Calculated properties

Mo(CO)6 adsorbed on a full inhibitor layer of 1,2,4-triazole (bound by triazole → C2H2N3* + ½ H2; 5.6 per nm²), less one molecule per cell, on bare TiN(100) surface (10 Pa gas pressure, 1.78 nm² cell) was studied in transition-state theory on optB88-vdW//r²SCAN+rVV10 (remark: not checked against measurements; with estimated vibrations), where its log10 of the equilibrium fractional coverage by the intact molecule at 250 °C, ignoring reactions equals -3.9.

The reaction Cl* + HfCp(NMe2)3 → NMe2* + Hf(C5H5)Cl(NMe2)2 (HfCp(NMe2)3 = (cyclopentadienyl)tris(dimethylamido)hafnium) on surface-chlorinated (-111)-oriented monoclinic HfO2 carrying 2.3 terminally bound and 6.9 bridge-bonded Cl per nm² (10 Pa gas pressure, 1.31 nm² cell) was studied in transition-state theory on HSE06-D3(BJ)//r²SCAN+rVV10 (remark: r2SCAN+rVV10 missed its lab check on sticking probabilities; includes the strain of a crowded layer), where its log10 of the site-normalised net rate (s⁻¹) at 150 °C, parallel reactions not considered equals -18.6, its log10 of the site-normalised net rate (s⁻¹) at 250 °C, parallel reactions not considered equals -15.9, its log10 of the site-normalised net rate (s⁻¹) at 350 °C, parallel reactions not considered equals -14.0 and its log10 of the site-normalised net rate (s⁻¹) at 450 °C, parallel reactions not considered equals -12.6.

Within optB88-vdW//r²SCAN+rVV10, the reaction MoCl5 → MoCl4* + Cl* at a full inhibitor layer of (dimethylamino)trimethylsilane (bound by SiMe3(NMe2) → SiC3H9* + C2H6N*; 1.1 per nm²), less one molecule per cell, on Ru(0001)-(2×2)-O (0.25 ML, hcp sites) (in-plane cell area 1.76 nm²) (remark: not checked against measurements; other bonds change too) is found to have a ΔE, separated reactants → adsorbed products of -4.16 eV.

The reaction MoCl5 → MoCl4* + Cl* on hydroxylated hexagonal La2O3(0001) slab with a surface OH concentration of 10.0 nm⁻² (10 Pa gas pressure, 1.20 nm² cell) was studied in transition-state theory on optB88-vdW//r²SCAN+rVV10 (remark: r2SCAN+rVV10 missed its lab check on sticking probabilities; a higher saddle may lie on the way; a lower path may exist; includes a rearrangement of the surface; other bonds change too; the slab has a lower form; the surface has many forms, and lower ones may exist), where its Arrhenius activation energy E_a with the adsorbed state as initial state, T = 250 °C equals 0.32 eV, its log10 k_fwd (k_fwd in s⁻¹, adsorbed reactant) at 250 °C equals 10.2 and its base-10 logarithm of the per-site forward rate in s⁻¹ at 250 °C, assuming no reverse reaction equals 4.1.

Within transition-state theory on HSE06-D3(BJ)//r²SCAN+rVV10, the reaction RuCp2 → C10H9Ru* + H* (by C-H scission, and then H2O leaves to the gas, taking the surface's OH with it; RuCp2 = bis(cyclopentadienyl)ruthenium) on amorphous MoO3 with 4.1 × 10¹⁴ OH/cm² (model of Mo native oxide) (10 Pa gas pressure, 1.46 nm² cell) (remark: not checked against measurements; a structure isn't fully relaxed; its electronic state is in doubt; one patch of a glass that a learned potential made; the path was followed in a higher electronic state; with estimated vibrations) is found to have an Arrhenius activation energy of the gaseous product's desorption step, 250 °C of 1.70 eV and a log10 of the desorption rate constant of the gaseous product in s⁻¹ at 250 °C of 0.8.

Within transition-state theory on r²SCAN+rVV10, the reaction HfCl4 → HfCl3* + Cl* at a full inhibitor layer of phenylphosphonic acid (bound by PhPO3H2 → PC6H6O3* + ½ H2; 4.7 per nm²) on clean (111) surface of copper (10 Pa gas pressure, 1.48 nm² cell) (remark: not checked against measurements; from a constrained structure, not a true saddle; the inhibitors move aside, over an unknown barrier; the top may be a constrained point on the way into the layer; with estimated vibrations) is found to have a log10 A (s⁻¹), reaction from the adsorbed state, 250 °C of 13.1 and a log10 k_fwd (k_fwd in s⁻¹, adsorbed reactant) at 250 °C of -15.8.

The reaction Ru(tmm)(CO)3 → Ru(tmm)(CO)2* + CO (Ru(tmm)(CO)3 = tricarbonyl(trimethylenemethane)ruthenium) at a full inhibitor layer of butylphosphonic acid (bound by BuPO3H2 + OH* → PC4H10O3* + H2O; 3.8 per nm²), less one molecule per cell, on non-crystalline RuO2 skin on Ru(0001) carrying 3.8 OH groups per nm² (native oxide of ruthenium, modelled) (10 Pa gas pressure, 1.57 nm² cell) was studied in transition-state theory on optB88-vdW//r²SCAN+rVV10 (remark: not checked against measurements; from a constrained structure, not a true saddle; its electronic state is in doubt; one patch of a glass that a learned potential made; the reference layer relaxed to a lower form; with estimated vibrations), where its log10 k_fwd (k_fwd in s⁻¹, adsorbed reactant) at 250 °C equals -22.2.

Within transition-state theory on r²SCAN+rVV10, the reaction OH* + Si(OH)(OtBu)3 → C12H27O4Si* + H2O (Si(OH)(OtBu)3 = tris(tert-butoxy)(hydroxy)silane) at a full inhibitor layer of (dimethylamino)trimethylsilane (bound by SiMe3(NMe2) + H* → SiC3H9* + C2H7N; 2.8 per nm²), less one molecule per cell, on OH-terminated amorphous SiO2 (4.1 OH nm⁻²) (10 Pa gas pressure, 1.45 nm² cell) (remark: not checked against measurements; one patch of a glass that a learned potential made; the slab has a lower form; with estimated vibrations) is found to have a log10 of the desorption rate constant of the gaseous product in s⁻¹ at 250 °C of 9.2 and a log10 of the probability of reaction per gas-surface collision at 250 °C of -13.4.

Tetrakis(dimethylamido)hafnium adsorbed on a full inhibitor layer of (dimethylamino)trimethylsilane (bound by SiMe3(NMe2) + H* → SiC3H9* + C2H7N; 2.8 per nm²), less one molecule per cell, on w-CoO(0001) with a bridging OH density of 5.7 × 10¹⁴ cm⁻² (Co native oxide model) (in-plane cell area 1.40 nm²) was studied in r²SCAN+rVV10, where its closest N···H contact, N of the molecule to H of the surface equals 2.09 Å, its closest Hf···O contact, Hf of the molecule to O of the surface equals 2.19 Å, its z-position of the precursor Hf relative to the top heavy atom of the undisturbed layer equals 0.2 Å and its Bader net charge of the adsorbate equals -0.05 e.

The reaction TaCl5 → TaCl4* + Cl* at a full inhibitor layer of butanethiol (bound by BuSH → C4H9S* + ½ H2; 6.1 per nm²) on bare W(110) (1.48 nm² cell, gas at 10 Pa) was studied in transition-state theory on r²SCAN+rVV10 (remark: not checked against measurements; a higher saddle may lie on the way; an unconfirmed saddle; the inhibitors move aside, over an unknown barrier; the product can fall back, so it assumes a further step that takes 1 s; with estimated vibrations), where its log10 of the site-normalised net rate (s⁻¹) at 250 °C, parallel reactions not considered equals -30.2, its log10 of the site-normalised net rate (s⁻¹) at 400 °C, parallel reactions not considered equals -26.6 and its log10 of the site-normalised net rate (s⁻¹) at 550 °C, parallel reactions not considered equals -24.3.

Within rev-vdW-DF2//r²SCAN+rVV10, the reaction [C2H5S]* + Mo(CO)6 → [C2H5S]Mo(CO)5* + CO at a full inhibitor layer of diethyl sulfide (bound by Et2S → C2H5S* + C2H5*; 2.6 per nm²) on clean (110) surface of molybdenum (in-plane cell area 1.54 nm²) (remark: not checked against measurements; from a constrained structure, not a true saddle) is found to have an apparent activation energy relative to the separated reactants of 0.66 eV and an activation energy from the adsorbed state of 1.15 eV.

Within transition-state theory on HSE06-D3(BJ)//r²SCAN+rVV10, MoO2Cl2 adsorbed on a full inhibitor layer of octylphosphonic acid (bound by OctPO3H2 → OctPO3H2*; 4.5 per nm²) on OH-terminated amorphous Al2O3 (7.2 OH nm⁻²) (10 Pa gas pressure, 1.11 nm² cell) (remark: not checked against measurements; one patch of a glass that a learned potential made; the reference layer relaxed to a lower form; the slab has a lower form; with estimated vibrations) is found to have a log10 of the equilibrium fractional coverage by the intact molecule at 400 °C, ignoring reactions of -9.6.

The reaction Hf(NMe2)4 → C8H23HfN4* + H* (by C-H scission; Hf(NMe2)4 = tetrakis(dimethylamido)hafnium) at a full inhibitor layer of butanethiol (bound by BuSH → C4H9S* + ½ H2; 6.5 per nm²), less one molecule per cell, on bare NiAl(110) surface (10 Pa gas pressure, 0.92 nm² cell) was studied in transition-state theory on r²SCAN+rVV10 (remark: not checked against measurements; a lower path may exist; a surface atom is drawn up, over an unknown barrier; from a constrained structure, not a true saddle; the reference layer relaxed to a lower form; with estimated vibrations), where its log10 A (s⁻¹), reaction from the adsorbed state, 250 °C equals 8.6 and its log10 k_fwd (k_fwd in s⁻¹, adsorbed reactant) at 250 °C equals -36.4.

Within transition-state theory on optB88-vdW//r²SCAN+rVV10, MoCl5 adsorbed on Si0.5Ge0.5(100):OH,H with OH on Si and H on Ge in each dimer, alternating sides along the row (10 Pa gas pressure, 1.22 nm² cell) (remark: not checked against measurements; one random arrangement of the alloy) is found to have a log10 of the equilibrium fractional coverage by the intact molecule at 250 °C, ignoring reactions of 0.0.